DFT results

CsRbIn$_2$O$_2$ [No. 8]
functional: r2SCAN+D3(BJ)-ATM
directionally averaged hole effective mass (harmonic mean): 1.046 m0

Al$_3$GaP$_4$S$_{12}$Se$_4$ [No. 1]
functional: PBEsol
directionally averaged hole effective mass (harmonic mean): 0.780 m0
alloy formation enthalpy from the P1 parent compounds AlPS$_3$Se and GaPS$_3$Se: -0.015 meV atom⁻¹

Cs$_3$Au$_2$I [No. 15]
functional: r2SCAN
remark: doubtful
directionally averaged hole effective mass (harmonic mean): 1.409 m0

Ag$_4$Al$_3$GaS$_8$ [No. 5]
functional: r2SCAN
remark: doubtful
directionally averaged hole effective mass (harmonic mean): 0.852 m0

chalcopyrite zinc germanium nitride
functional: PBEsol
directionally averaged hole effective mass (harmonic mean): 0.405 m0
Hill shear modulus: 98.23 GPa
VRH Young's modulus: 249.8 GPa
elastic constant C$_{11}$: 260.1 GPa
elastic constant C$_{12}$: 137.6 GPa

Sr$_3$SSe$_2$ [No. 164]
functional: r2SCAN+D3(BJ)-ATM
directionally averaged hole effective mass (harmonic mean): 0.528 m0

RaSr$_2$Cd$_6$As$_6$ [No. 162]
functional: r2SCAN
directionally averaged hole effective mass (harmonic mean): 0.116 m0
alloy formation enthalpy from the P-3m1 parent compounds RaCd$_2$As$_2$ and SrCd$_2$As$_2$: 12.08 meV atom⁻¹

Ba2SrCaSeS3 [Pm]
functional: r2SCAN
directionally averaged hole effective mass (harmonic mean): 0.630 m0
alloy formation enthalpy from the P2/m parent compounds Ba$_2$SrCaSe$_4$ and Ba$_2$SrCaS$_4$: 3.438 meV atom⁻¹

CuS$_2$C$_2$O$_6$F$_6$ [No. 2], two-dimensional (2D) nanosheet, 1 layer
functional: r2SCAN+D4
directionally averaged hole effective mass (harmonic mean): 2.653 m0
largest local magnetic moment (spin contribution): 0.756 Bohr magnetons

ordered In$_{0.4}$Ga$_{0.6}$P [No. 44]
functional: HSE06
directionally averaged hole effective mass (harmonic mean): 0.253 m0

Sr2CaGa2P4 [P1]
functional: LDA
directionally averaged hole effective mass (harmonic mean): 0.292 m0

Ag2B2TeSe3 [P1]
functional: LDA
remark: doubtful
directionally averaged hole effective mass (harmonic mean): 0.266 m0

1T-platinum disulfide
functional: r2SCAN+D3(BJ)
remark: doubtful
directionally averaged hole effective mass (harmonic mean): 1.203 m0

Al$_3$GaS$_4$Se$_2$ [No. 8]
functional: PBEsol
remark: doubtful
directionally averaged hole effective mass (harmonic mean): 1.907 m0

Na$_2$MnBr$_2$Cl$_2$ [No. 25]
functional: SCAN
remark: doubtful
directionally averaged hole effective mass (harmonic mean): 1.915 m0

Cs$_4$BeP$_2$ [No. 166]
functional: vdW-DF3-opt1
directionally averaged hole effective mass (harmonic mean): 1.060 m0